* C₂F₆Te (P2₁/m): MVS calculated smallest direct gap 2.937 eV
* Fe4Pt3Co (C2/m): DFT-PBEsol density of states within about 0.2 eV of the Fermi energy 0.855 states/eV per atom, spin polarization ratio near the Fermi energy -38.72 %, largest atomic spin magnetic moment 2.845 Bohr magnetons
* La₂Y₃LuO₉ (P3m1), -1.6% (101̄0) biaxial strain: DFT-HSE06 calculated bandgap energy 5.5 eV
* Ba2SiO4 (P21/m), -3.6% biaxial strain in the (100) plane, other dimensions held: r²SCAN-L (remark: doubtful) average electron effective mass 1.13 m0
* CB₄Cl₆O (R3m), sheared by +1.5% between the [0001] and [112̄0] axes: HSE06+D3 mean nearest-neighbour (NN) spacing 1.613 Å, shortest O–X distance (X in the first shell) 1.132 Å, longest O bond length in the first coordination shell 1.132 Å
* Hf₃Ru₄Sb (R3̄m): DFT-r2SCAN D_calc 13.24 g/cm3, mean nearest-neighbour (NN) spacing 2.770 Å, lattice constant a 4.536 Å, average distance from the Hf site to its 8 nearest neighbors 2.782 Å
* HfNb₃C₂P₂ (P3m1): HSE12s+SOC calculated bandgap energy 0.0 eV
* C7H4NiO2S7 (C2/c), at 4 GPa: optB88-vdW+U calculated bandgap energy 0.3 eV
* tungstenite (tungsten disulfide) (P6₃/mmc), sheared by +1.2% between the [112̄0] and [11̄00] axes: MVS calculated bandgap energy 1.3 eV; vs measured: unstrained WS2 (2H, P63/mmc): band gap = 1.35 eV (single crystal, 300 K, indirect, optical absorption)
* Cd₂OSe (P4/nmm): DFT (LDA) density of states within about 0.2 eV of the Fermi energy 0.169 states/eV per atom
* YTaO4 (Cmc21): DFT-PBEsol calculated bandgap energy 3.5 eV; vs measured: YTaO4 (phase not stated): optical gap = 5.0 eV (luminescence excitation spectrum)
* K₂CaPbBr₆ (Fm3̄m): DFT-r2SCAN E_onset (α = 10 μm⁻¹) 4.473 eV, R(589 nm) 9.183 %, real refractive index (589 nm) 1.870, Im(ñ) at 589 nm 0.000, real refractive index (193 nm) 1.795, Im(ñ) at 193 nm 1.419